Computed values

The Al_Si–H_i pair in Si2N2O [#36] (charge -1, spin 1/2, about C1 symmetry, nucleus: Si with 1 O at 1.64 Å and 3 N at 1.68 to 1.74 Å, 3.1 Å from the atom with the most spin) was studied in HSE06 hybrid DFT (remark: this charge is never the stable one), where its net spin on the atom (in its Voronoi cell) equals 0.001 electrons and its net d spin on the atom (in its PAW sphere) equals 0.001 electrons.
Within PBE0-D3(BJ)/SMD//B3LYP-D4 with no outer waters and a literature proton hydration energy, the aqueous speciation reaction [OsO4] + H2O = [OsO4(OH)]^- + H^+ (remark: the same calculation in ωB97M-V/SMD missed its lab check; the method's mean absolute error on like measurements is 4.1 log units) is found to have a pKa at 25 °C of 18.9.
Ti_Hf in m-HfO2 (charge -2, spin 1, about C1 symmetry, nucleus: Hf with 7 O at 2.06 to 2.25 Å, 4.02 Å from the atom with the most spin) was studied in HSE06 hybrid DFT (remark: hardly checked against measurements for such a metal; the isotropic part lacks core polarization), where its isotropic ¹⁷⁷Hf hyperfine coupling a equals 2.23 MHz and its axial ¹⁷⁷Hf hyperfine coupling b (A∥ = a + 2b) equals 0.18 MHz.
The H_i–N_i pair in 4H-SiC [#186] (4H polytype, charge +1, spin 1/2, about Cs symmetry, nucleus: C with 4 Si at 1.85 to 1.91 Å, 3.73 Å from the atom with the most spin, mean of 2 alike) was studied in HSE06 hybrid DFT, where its principal ¹³C hyperfine value (smallest in size) equals 11.6 MHz, its principal ¹³C hyperfine value (middle in size) equals 11.7 MHz, its principal ¹³C hyperfine value (largest in size) equals 25.3 MHz and its core-polarization part of the isotropic ¹³C hyperfine coupling equals -4.61 MHz.
Within LAK + Boltzmann transport with a constant mean free path, Cu3Au-type NbIr3 (r2SCAN structure) (remark: the same calculation in r2SCAN missed its lab check) is found to have an apparent carrier density from the size of the mean Hall coefficient at 295 K of 14.0 ×10²² cm⁻³ and a Hall mobility at 295 K per nm of mean free path of 0.330 cm²/(V s).
Within CCSD(T)//PBE0-D3(BJ), the gas-phase reaction Pt(CH3)2(CO)2 → Pt(CH3)2(CO) + CO (remark: not checked against measurements) is found to have a reaction enthalpy at 298 K of 132.8 kJ/mol.
Copper diffusing interstitially in tetragonal rutile SnO2 (path: the lowest for long-range travel along one line, charge +2) was studied in r2SCAN meta-GGA (remark: the supercell may bias an open shell's anisotropy; not checked against measurements), where its migration barrier at a hydrostatic volume change of -1.5% equals 0.332 eV, its migration barrier at a hydrostatic volume change of +1.5% equals 0.302 eV, its migration barrier at -2% biaxial strain in the (001) plane equals 0.357 eV, its migration barrier at +2% biaxial strain in the (001) plane equals 0.276 eV, its migration barrier at -1% strain under uniaxial stress along [100] in the most favourable orientation equals 0.353 eV and its migration barrier at +1% strain under uniaxial stress along [100] in the most favourable orientation equals 0.344 eV.
Within BEEF-vdW on rescaled rev-vdW-DF2 geometries, C substituting for one Ru atom 2.3 Å beneath the stepped Ru(10-15) surface (C relaxes off the site) (remark: the same calculation in rev-vdW-DF2 missed its lab check on pure metals) is found to have a substitution energy (C taken from gaseous CH4 minus 2 H2, Ru returned to solid Ru) of 3.05 eV and a segregation energy (from the like site 3.9 Å deep, negative if this site is favored) of -1.24 eV.